Computed values

1. alpha-Al2O3 (space group R-3c, #167), Hf_Al-Cl_O complex, most stable geometry for each charge state: DFT-r2SCAN (remark: the pair may not be bound; not checked against measurements) transition level above valence band (+2/+1) 5.26 eV, pressure coefficient of the transition level's height above the valence band (+2/+1) 3 meV/GPa, pressure coefficient of the transition level's depth below the conduction band (+2/+1) 46 meV/GPa
2. gas-phase oxidative addition of CH3CH2I to (acetylacetonato)(1,5-cyclooctadiene)rhodium, giving Rh(C2H5)(acac)(cod)I, acac: acetylacetonate, cod: 1,5-cyclooctadiene: r²SCAN-D4//ωB97X-D3(BJ) (remark: the same calculation in ωB97M-V missed its lab check on transition metals' reaction enthalpies) reaction enthalpy at 298 K 3.2 kJ/mol
3. periclase (MgO), V_Mg-Na_Mg complex, charge +1, spin 2, about C2v symmetry, nucleus: O with 6 Mg at 2.07 to 2.14 Å, 2.81 Å from the atom with the most spin, mean of 2 alike: DD-PBE0 on HSE06 geometries isotropic ¹⁷O hyperfine coupling a -1.99 MHz, axial ¹⁷O hyperfine coupling b (A∥ = a + 2b) -2.29 MHz, quadrupole coupling eQVzz/h of ¹⁷O -0.98 MHz, net spin on the atom (in its Voronoi cell) 0.050 electrons
4. amorphous HfO2 film on amorphous SiO2, O atom (bonded to 3 Hf at 2.01 to 2.07 Å; 2.1 Å from the defect's centre; 3.0 Å into the amorphous HfO2 from the interface) at interstitial H (charge -1; 2.9 Å into the amorphous HfO2 from the interface) in a stack: HSE06 ΔSCF (remark: atoms' shifts narrowly missed their lab check; one small model of the interface; includes a wider rearrangement of the stack) core-level O 1s binding-energy shift (relative to the same atom without the defect) -0.44 eV
5. H at an interstitial site near the interface between (001)-oriented bixbyite In2O3 and an amorphous Al2O3 overlayer, z = 1.2 Å into a-Al2O3 (z = 0 at interface 1), nearest bonded atoms 1 O at q = +1 and 2 In at q = -1: TASK (remark: one site in one model; a metastable level in HSE06; its depth differs with its charge; the same calculation in HSE06 missed its lab check) transition level above valence band of bixbyite In2O3 (0/-1) 1.07 eV
6. amorphous In-Ga-Zn oxide (In:Ga:Zn = 3:1:2), In atom (with a share of the trapped electrons; neighbours O at 2.08, 2.12, 2.19, 2.20 and 2.34 Å; nearest metal Ga at 3.07 Å; 2.19 Å from the defect) at an O vacancy with one H 4.4 Å away (charge -1; as H on metal; the missing O was bonded to 3 In; the metals nearest to the vacant site are In at 1.5 Å, In at 2.2 Å, Ga at 2.5 Å, In at 2.7 Å and In at 3.5 Å): HSE06 on r²SCAN geometries (remark: such values missed their lab check, which had only other elements; a learned potential made the glass; it may ionize in a larger cell; metals trap two of the electrons, and in HSE06 such forms are almost never as stable as charge +1; includes a lasting rearrangement of the glass) quadrupole coupling C_Q of ¹¹⁵In -301 MHz, field-gradient asymmetry η 0.40
7. the reaction Zr(CH3)2Cp2* → Zr(CH3)2(Cp)* + (Cp)* on Al-terminated D023-ZrAl3(110): harmonic transition-state theory on optB88-vdW//rev-vdW-DF2 (remark: the same calculation in rev-vdW-DF2 missed its lab check on barriers; the barrier may be far too high, as the path may not begin at the reactant's lowest pose; the saddle is mainly another motion than the bond's breaking) log10 of the forward rate constant in s⁻¹ (200 °C) -0.4, log10 of the forward rate constant in s⁻¹ (300 °C) 1.9, log10 of the forward rate constant in s⁻¹ (400 °C) 3.5, log10 of the backward rate constant in s⁻¹ (300 °C, per site at unit coverages) -4.8, log10 of the reaction probability per collision from the gas (300 °C) -9.6
8. InGaZnO4 (space group P2/m, #10), Zn_Ga-W_In complex, Ga and Zn ordered in rows, charge +1, spin 1/2, on the In site with 6 O at a mean 2.19 Å, about C1 symmetry, nucleus: Zn with 5 O at 1.96 to 2.25 Å, part of the defect, 3.68 Å from the atom with the most spin: DFT-HSE06 quadrupole coupling eQVzz/h of ⁶⁷Zn 20.0 MHz, field-gradient asymmetry η 0.13, net spin on the atom (in its Voronoi cell) 0.000 electrons
9. reaction Ir(C2H4)2(acac)* → Ir(C2H4)2* + acac* on Ir(111) precovered with 6.2 CH3 per nm², 1.61 nm² cell, acac: acetylacetonate: harmonic transition-state theory on optB88-vdW//rev-vdW-DF2 (remark: the same calculation in rev-vdW-DF2 missed its lab check on clean surfaces' barriers; may be too fast, as any rise to the separated fragments isn't counted) log10 of the forward rate constant in s⁻¹ (200 °C) -8.4, log10 of the forward rate constant in s⁻¹ (300 °C) -5.2, log10 of the forward rate constant in s⁻¹ (400 °C) -2.9, log10 of the reaction probability per collision from the gas (300 °C, if the layer doesn't block it) -15.3
10. reaction Co(acac)2(g) + 3 HCHO(g) → Co(s) + 3 C2H2(g) + 7 CO(g) + 7 H2(g), acac: acetylacetonate: RPBE//rev-vdW-DF2 (remark: this method missed its lab check, putting depositions too far uphill) electronic reaction energy 12.48 eV, reaction free energy with each gas at 1 bar (200 °C) 1.72 eV, reaction free energy with each gas at 1 bar (300 °C) -0.13 eV, reaction free energy with each gas at 1 bar (400 °C) -1.99 eV
11. NO on Se's site in free-standing monolayer InSe: rev-vdW-DF2 (remark: such values missed their lab check) transition level above valence band (+2/+1) -0.88 eV, transition level below conduction band (+2/+1) 2.34 eV, transition level relative to the vacuum level (+2/+1) -7.04 eV, transition level above valence band (+1/0) 0.42 eV, transition level below conduction band (+1/0) 1.04 eV, transition level relative to the vacuum level (+1/0) -5.74 eV
12. Ge (Fd-3m) with S on 1.56% of the Ge sites (6.8×10²⁰ cm⁻³), periodic array of neutral dopants, at the undoped r2SCAN lattice, no spin-orbit coupling, conduction band edge taken at L: HSE06 on r²SCAN geometries (remark: not checked against measurements; its carriers are neither clearly free nor bound) shift of the valence band edge on doping (aligned at the host's cores) -0.119 eV, spectral weight kept by the valence band edge 95 %, share of the valence band edge on S 1.6 %
13. Fe_3 cluster adsorbed on the α-cristobalite SiO2(101) surface at a coverage of 4.9 single silanols/nm², no reaction with the surface: rev-vdW-DF2 (remark: the same calculation in r2SCAN+rVV10 missed its lab check; may include a change of the surface itself; rests on an intact structure that is metastable against reacting with the surface) energy of the heaped or upright form less the flat-lying form -0.03 eV
14. the reaction MoF6* → MoF5* + F* on Si-terminated tetragonal MoSi2(112) precovered with 3.2 N(CH3)2 per nm², 1.24 nm² cell: harmonic transition-state theory on optB88-vdW//rev-vdW-DF2 (remark: the same calculation in rev-vdW-DF2 missed its lab check on clean surfaces' barriers; any barrier to entering the layer is left out; the saddle is mainly another motion than the bond's breaking; may be too fast, as any rise to the separated fragments isn't counted) log10 of the reaction probability per collision from the gas (300 °C, if the layer doesn't block it) 0.0
15. polar orthorhombic HfO2 (space group 29) with cation-site Tm at 6.25% and compensating O vacancies on 1.56% of the O sublattice, zero stress, single Hf30Tm2O63 SQS, homogeneous polarization switching via the tetragonal phase: DFT-r2SCAN (remark: not checked against measurements; the tetragonal structure is distorted) switching barrier 70.3 meV per formula unit, energy of the reversed state relative to the start, with the dopants left in place 14.0 meV per formula unit, spontaneous polarization (half the charge switched along c) 47.9 μC/cm²
16. SiCl4 adsorbed on Si-terminated C54-TiSi2(111) precovered with 5.9 I per nm², 1.36 nm² cell: RPBE//rev-vdW-DF2 (remark: the same calculation in rev-vdW-DF2 missed its lab check on clean surfaces; the layer has a lower arrangement that the search missed) adsorption energy (negative if bound) 0.45 eV, change in adsorption energy from the clean surface (positive if weaker) 0.24 eV